First-principles data

FeCo (space group Fd-3m) / r2SCAN / theoretical VBM–CBM gap 0.00 eV; vs measured: FeCo (phase not stated): band gap 0 eV (metallic, no gap)
Mn7As8 (space group Fm-3m) / r2SCAN / volume per atom 18.4 Å^3/atom
Pb6Y2HfSn2Te13 (space group P-1), neutral Pb vacancy (VPb) / r2SCAN+rVV10 / change in net magnetic moment per vacancy 0.00 Bohr magnetons
B4As4S7 (space group P-1) / HSE06 / theoretical VBM–CBM gap 2.91 eV
Tl2TeO6 (space group P321) / r2SCAN / volume per atom 13.4 Å^3/atom
Zn8P2SeS3Br2 (space group P-4) / the study of doping limits (r2SCAN, against HSE06's band edges) / Fermi-level limit for hole doping, measured upward from the top of the valence band 1.12 eV / CBM energy minus n-type Fermi-level pinning energy 1.10 eV / lower of the n-type and p-type doping limits 1.10 eV
AgBiMnTeO6 (space group P2_1) / HSE06 / formation enthalpy -1.10 eV atom⁻¹
InW3Te3 (space group P63/m) / r2SCAN / formation enthalpy -0.10 eV atom⁻¹
Ni3PdB2(131) surface (space group Fmm2), slab: large / r2SCAN / r²SCAN adsorption energy of H2O -0.57 eV / r²SCAN adsorption energy of NH3 -1.03 eV / adsorption energy of H2O relative to that of NH3 at the r²SCAN level 0.45 eV
Ag2Hg2SiSeS4 (space group P1) / r2SCAN / hydrogenic acceptor level depth E_A − E_V 74.8 meV / a_B* of a hydrogen-like acceptor 6.0 Å / E_b (hydrogenic donor) 8.7 meV / donor Bohr radius 48.3 Å / static dielectric constant for point-charge screening 17.1
Fe3InTe3 (space group P2_1/m) / r2SCAN / formation enthalpy -0.09 eV atom⁻¹
La2BeAl2O7(201) surface (space group P-42_1m) / r2SCAN / surface energy σ 1.09 J m-2
Y3Pa3Ge2Si9 (space group Pmma), He interstitial defect (He_i) / r2SCAN / binding energy of a single interstitial He atom -1.64 eV / excess volume of the cell with one added He atom over the pristine cell 5.9 Å³ / ΔM_tot of the cell on adding one He atom 0.00 Bohr magnetons
Li2ScSiN3 (space group C2/m), no spin / r2SCAN / density ρ 3.02 g/cm³ / atomization energy per atom 4.97 eV atom⁻¹
CsSi21As3 (space group Cmmm), NM calculation / r2SCAN / formation enthalpy -0.07 eV atom⁻¹
HgGaF5(110) surface (space group C2/c) / r2SCAN+rVV10 / VBM depth below vacuum 8.80 eV
KBiO3(0001) surface (space group P-31c) / r2SCAN / surface energy σ 0.23 J m-2
Cu2CdSiTeS3 (space group Cm) / HSE06 / theoretical VBM–CBM gap 1.73 eV
CsTa5W10SnSb2 (space group C2/m) / r2SCAN+rVV10 / magnetic moment 0.00 μB/atom
Ca5Ag12CdTe12 (space group P-1) / HSEsol / theoretical VBM–CBM gap 1.45 eV
Ca6Bi2S9 (space group C2/c) / r2SCAN+rVV10 / bulk modulus 58 GPa
Sc11Mg4Hf5As20 (space group I4/m) / r2SCAN / magnetic moment 0.00 μB/atom
PbGeO4 (space group I4_1/a) / r2SCAN / density ρ 8.42 g/cm³ / atomization energy per atom 4.34 eV atom⁻¹
ScTa2C3 (space group P-3m1) / r2SCAN / volume per atom 11.5 Å^3/atom
Y4Cu33 (space group P-3m1) / r2SCAN / elastic shear modulus 46 GPa / Young's modulus 125 GPa
Hf5Ge3 (space group P63/mcm), (10-12) surface / r2SCAN / surface energy σ 1.86 J m-2
skutterudite Sn3Ir2Se3 / r2SCAN+rVV10 / formation enthalpy -0.53 eV atom⁻¹
Cu6SeS2 (space group Fd-3m) / r2SCAN / formation enthalpy -0.05 eV atom⁻¹
Al2CO (space group I-42d) / r2SCAN / magnetic moment 0.00 μB/atom
AlTi3O8 (space group P-1) / r2SCAN+U (remark: the magnetic order is undecided) / maximum local magnetic moment 0.62 Bohr magnetons / magnetic polarization J 0.09 T / energy by which FM order is favored over the best competing order 0.0 meV per magnetic atom
Ti3AlSnB3 (space group P-6m2) / PBEsol / elastic shear modulus 122 GPa / Young's modulus 288 GPa
CuMoO4 (space group P2_1/m) / r2SCAN+rVV10 / bulk modulus 57 GPa; vs measured: CuMoO4 (γ, P-1): bulk modulus 68 GPa (third-order Birch-Murnaghan fit, B' = 3.1, high-pressure powder XRD)